Crystal & Case & Functional & a-axis lattice constant [Å] & Average distance from the dopant site to its 12 nearest neighbors [Å] & Atomic volume change ΔΩ/Ω0 [%] \\
\hline
L12 Pt3Sn & Lu_Sn center, 1-in-8 replacement & r2SCAN & 4.028 & 2.854 & 0.241 \\